Simulation summary

Mn2ReN3 (P63/mmc); DFT-PBE; largest atomic magnetic moment: 2.71 μB; magnetization: 0.00 T; absolute spin polarisation at the Fermi level: 0.0 %; energy of the lowest non-ferromagnetic order relative to the ferromagnetic state: -188 meV per magnetic atom
Be2P2Sr (#164); DFT-HSE06; net magnetic moment μ: 0.00 μB per atom
Co3Hf2Ni3Si4 (#191); DFT-r2SCAN (remark: the magnetic order is undecided); largest atomic magnetic moment: 0.07 μB; magnetization: 0.02 T; absolute spin polarisation at the Fermi level: 12 %; energy of the lowest non-ferromagnetic order relative to the ferromagnetic state: 0.0 meV per magnetic atom
CoCrO5V (#15); DFT-HSE06; average volume per atom: 11.8 Å³ per atom
MgO6Sc2Si (#146); DFT-HSE06; calculated bandgap energy: 6.57 eV
CsCuNpS3 (#63); DFT-r2SCAN; net magnetic moment μ: 0.50 μB per atom
palladium(II) chloride (#12); r²SCAN+rVV10; calculated bandgap energy: 0.79 eV
CsFeO2 (C2/c); r²SCAN+rVV10; formation energy: -1.70 eV/atom
Cl6Cs2NiV (#225); r²SCAN+rVV10; largest atomic magnetic moment: 2.55 μB; magnetization: 0.24 T; energy of the lowest non-ferromagnetic order relative to the ferromagnetic state: 14 meV per magnetic atom
Br6CoZr (#146); r²SCAN+U; calculated bandgap energy: 2.75 eV
sulfur difluoride (#4); r²SCAN+D4; D_calc: 2.43 g/cc; E_compound − E_competing phases: 336 meV per atom
zirconium monosilicide (#62); DFT-PBEsol; formation energy: -1.02 eV/atom; vs experiment: ZrSi (phase not stated): formation enthalpy -35.4 kcal/mol, or -0.768 eV/atom (298 K)